Simulation summary

TaW3CN3 (P3m1) | PBEsol | bulk elastic modulus 285 GPa
Ba3SrSi2S8 (C2) | PET-OMat-S (machine-learned potential) | bulk elastic modulus 30 GPa
Zr2MoN (Immm) | PET-MAD-S 1.6 (machine-learned potential) | bulk elastic modulus 143 GPa
CuMgAs (P63mc) | HSEsol | bulk elastic modulus 65 GPa
ordered HgSe0.6Te0.4 (Imm2) | Stillinger-Weber (force field) | bulk elastic modulus 47 GPa
Ni5Pd (R32) | EAM (force field) | bulk elastic modulus 156 GPa
HfTa2N (P4/nmm) | PBEsol | bulk elastic modulus 228 GPa
Ba2SrMn2O8 (R-3m) | HISS | bulk elastic modulus 84 GPa
Y3HfCu2 (P4/mmm) | PET-OMat-S (machine-learned potential) | bulk elastic modulus 67 GPa
ordered Al0.5In0.5Ni (P6_3/mmc) | PBEsol | bulk elastic modulus 142 GPa
HfCuZn2 (F-43m) | HSE12 | bulk elastic modulus 117 GPa
Ti2Mn2Ru (R-3m) | MACE-MPA-0 (machine-learned potential) (remark: doubtful: it relaxed to a cell whose proportions differ from the given one's by over 8%) | bulk elastic modulus 169 GPa